crystal, symmetry, method, remark, result
Hf2AuAg, Pmma, PET-OMAD-S (machine-learned potential), -, Voigt–Reuss–Hill shear modulus 60.42 GPa; E_VRH 157.7 GPa; Poisson's ratio (Hill) 0.305; polycrystalline longitudinal sound velocity 3.840 km s⁻¹; transverse wave speed cT in a polycrystalline solid 2.034 km s⁻¹; elastic-constant Debye temperature TD 254.5 K
ordered ZrGa0.75Al0.25, Pmm2, PET-OMat-S (machine-learned potential), -, Voigt–Reuss–Hill shear modulus 58.47 GPa; E_VRH 148.4 GPa; Poisson's ratio (Hill) 0.269; polycrystalline longitudinal sound velocity 5.396 km s⁻¹; transverse wave speed cT in a polycrystalline solid 3.033 km s⁻¹; elastic-constant Debye temperature TD 372.5 K
HfTiNbSn, P4mm, PET-MAD-S 1.6 (machine-learned potential), -, Voigt–Reuss–Hill shear modulus 34.11 GPa; E_VRH 93.31 GPa; elastic constant C11 137.2 GPa; elastic constant C12 123.5 GPa; elastic constant C13 84.81 GPa; elastic constant C33 198.3 GPa
Cd2ZnSe3, P3m1, DFT (PBEsol), -, Voigt–Reuss–Hill shear modulus 18.03 GPa; E_VRH 48.77 GPa; elastic constant C11 81.67 GPa; elastic constant C12 40.99 GPa; elastic constant C13 38.61 GPa
La6Al2O, Fm-3m, MACE-MPA-0 (machine-learned potential), -, Voigt–Reuss–Hill shear modulus 19.82 GPa; E_VRH 52.19 GPa; elastic constant C11 68.54 GPa; elastic constant C12 36.81 GPa; elastic constant C44 23.01 GPa; Poisson's ratio (Hill) 0.316
KVHFBr2, Pmmm, SevenNet-0 (machine-learned potential), -, Voigt–Reuss–Hill shear modulus 16.63 GPa; E_VRH 42.96 GPa; Poisson's ratio (Hill) 0.291; polycrystalline longitudinal sound velocity 4.147 km s⁻¹; transverse wave speed cT in a polycrystalline solid 2.249 km s⁻¹; elastic-constant Debye temperature TD 263.8 K
CTe2, Ibam, PET-OMAD-S+D3(BJ) (machine-learned potential), doubtful: it relaxed to a cell whose proportions differ from the given one's by over 8%, Voigt–Reuss–Hill shear modulus 9.44 GPa; E_VRH 23.46 GPa; Poisson's ratio (Hill) 0.242
NaMgScI6, P312, SevenNet-l3i5+D3(BJ) (machine-learned potential), -, Voigt–Reuss–Hill shear modulus 8.26 GPa; E_VRH 22.00 GPa; elastic constant C11 37.29 GPa; elastic constant C12 18.86 GPa; elastic constant C13 14.48 GPa; elastic constant C33 28.67 GPa